Calculated properties

Lu2FeC4 (Ibam, orthorhombic) | DFT-r2SCAN | mean atoms-in-molecules (AIM) charge on Lu: 1.88 e | mean atoms-in-molecules (AIM) charge on Fe: 0.63 e | mean atoms-in-molecules (AIM) charge on C: -1.10 e
Ag5Zn2Al4 (C2/m, monoclinic) | DFT-r2SCAN | mean atoms-in-molecules (AIM) charge on Ag: -0.67 e | mean atoms-in-molecules (AIM) charge on Zn: -0.12 e | mean atoms-in-molecules (AIM) charge on Al: 0.90 e
Y2MgZrN (P4/mmm) | DFT-r2SCAN | mean atoms-in-molecules (AIM) charge on Y: 1.24 e | mean atoms-in-molecules (AIM) charge on Mg: 0.12 e | mean atoms-in-molecules (AIM) charge on Zr: -0.52 e | mean atoms-in-molecules (AIM) charge on N: -2.09 e
Y5RuIr2 (Pbam, orthorhombic) | DFT-r2SCAN | mean atoms-in-molecules (AIM) charge on Y: 1.50 e | mean atoms-in-molecules (AIM) charge on Ru: -2.57 e | mean atoms-in-molecules (AIM) charge on Ir: -2.47 e
YTi2Pt2In3 (Amm2, orthorhombic) | DFT-r2SCAN | mean atoms-in-molecules (AIM) charge on Y: 1.62 e | mean atoms-in-molecules (AIM) charge on Ti: 1.43 e | mean atoms-in-molecules (AIM) charge on Pt: -1.80 e | mean atoms-in-molecules (AIM) charge on In: -0.29 e
ScZnSi (P63/mmc) | DFT-r2SCAN | mean atoms-in-molecules (AIM) charge on Sc: 1.53 e | mean atoms-in-molecules (AIM) charge on Zn: -0.45 e | mean atoms-in-molecules (AIM) charge on Si: -1.09 e
Cr2Rh8Pt (C2/m, monoclinic) | DFT-r2SCAN | mean atoms-in-molecules (AIM) charge on Cr: 0.94 e | mean atoms-in-molecules (AIM) charge on Rh: -0.19 e | mean atoms-in-molecules (AIM) charge on Pt: -0.35 e
MnIn2Cl4 (Pbam, orthorhombic) | r2SCAN+U+rVV10 | mean atoms-in-molecules (AIM) charge on Mn: 1.45 e | mean atoms-in-molecules (AIM) charge on In: 0.77 e | mean atoms-in-molecules (AIM) charge on Cl: -0.75 e
Pt6Cu2B (Fm-3m, cubic) | DFT-r2SCAN | mean atoms-in-molecules (AIM) charge on Pt: -0.26 e | mean atoms-in-molecules (AIM) charge on Cu: 0.49 e | mean atoms-in-molecules (AIM) charge on B: 0.58 e
Mg4PdGa (I422, tetragonal) | DFT-r2SCAN | mean atoms-in-molecules (AIM) charge on Mg: 1.23 e | mean atoms-in-molecules (AIM) charge on Pd: -2.80 e | mean atoms-in-molecules (AIM) charge on Ga: -2.11 e
AgPdSe3 (C2/m, monoclinic) | DFT-r2SCAN | mean atoms-in-molecules (AIM) charge on Ag: 0.32 e | mean atoms-in-molecules (AIM) charge on Pd: 0.25 e | mean atoms-in-molecules (AIM) charge on Se: -0.19 e
VWFe2 (P4/mmm, tetragonal) | DFT-r2SCAN | mean atoms-in-molecules (AIM) charge on V: 0.84 e | mean atoms-in-molecules (AIM) charge on W: 0.04 e | mean atoms-in-molecules (AIM) charge on Fe: -0.44 e
MnRhSi (Ima2, orthorhombic) | DFT-r2SCAN | mean atoms-in-molecules (AIM) charge on Mn: 0.84 e | mean atoms-in-molecules (AIM) charge on Rh: -1.01 e | mean atoms-in-molecules (AIM) charge on Si: 0.17 e
AuInGa2 (R3m, rhombohedral) | DFT-r2SCAN | mean atoms-in-molecules (AIM) charge on Au: -0.94 e | mean atoms-in-molecules (AIM) charge on In: 0.38 e | mean atoms-in-molecules (AIM) charge on Ga: 0.28 e
BaSrMgAs2 (Cmc21) | r2SCAN+rVV10 | mean atoms-in-molecules (AIM) charge on Ba: 1.33 e | mean atoms-in-molecules (AIM) charge on Sr: 1.37 e | mean atoms-in-molecules (AIM) charge on Mg: 1.54 e | mean atoms-in-molecules (AIM) charge on As: -2.12 e
KCuMnCl5 (C2/c) | r2SCAN+U+rVV10 | mean atoms-in-molecules (AIM) charge on K: 0.87 e | mean atoms-in-molecules (AIM) charge on Cu: 0.97 e | mean atoms-in-molecules (AIM) charge on Mn: 1.49 e | mean atoms-in-molecules (AIM) charge on Cl: -0.67 e
TaCu3Zn2 (P4/mmm, tetragonal) | DFT-r2SCAN | mean atoms-in-molecules (AIM) charge on Ta: 0.79 e | mean atoms-in-molecules (AIM) charge on Cu: -0.37 e | mean atoms-in-molecules (AIM) charge on Zn: 0.15 e
Ir2ZrGa (I4/mmm, tetragonal) | DFT-r2SCAN | mean atoms-in-molecules (AIM) charge on Ir: -1.15 e | mean atoms-in-molecules (AIM) charge on Zr: 1.79 e | mean atoms-in-molecules (AIM) charge on Ga: 0.52 e
Au5Sn (R32) | DFT-r2SCAN | mean atoms-in-molecules (AIM) charge on Au: -0.18 e | mean atoms-in-molecules (AIM) charge on Sn: 0.88 e
BaSrIr2N2 (P-4m2, tetragonal) | DFT-r2SCAN | mean atoms-in-molecules (AIM) charge on Ba: 1.36 e | mean atoms-in-molecules (AIM) charge on Sr: 1.47 e | mean atoms-in-molecules (AIM) charge on Ir: -0.14 e | mean atoms-in-molecules (AIM) charge on N: -1.28 e
Hf4Cu2O (Fd-3m, cubic) | DFT-r2SCAN | mean atoms-in-molecules (AIM) charge on Hf: 1.07 e | mean atoms-in-molecules (AIM) charge on Cu: -1.38 e | mean atoms-in-molecules (AIM) charge on O: -1.51 e
Tl2CaHgF6 (P-1, triclinic) | DFT-r2SCAN | mean atoms-in-molecules (AIM) charge on Tl: 0.88 e | mean atoms-in-molecules (AIM) charge on Ca: 1.67 e | mean atoms-in-molecules (AIM) charge on Hg: 1.32 e | mean atoms-in-molecules (AIM) charge on F: -0.79 e
Rh2Sn5 (C2/c, monoclinic) | DFT-r2SCAN | mean atoms-in-molecules (AIM) charge on Rh: -0.92 e | mean atoms-in-molecules (AIM) charge on Sn: 0.37 e
La3Y2NbN6 (C2/m, monoclinic) | DFT-r2SCAN | mean atoms-in-molecules (AIM) charge on La: 1.60 e | mean atoms-in-molecules (AIM) charge on Y: 1.93 e | mean atoms-in-molecules (AIM) charge on Nb: 2.26 e | mean atoms-in-molecules (AIM) charge on N: -1.82 e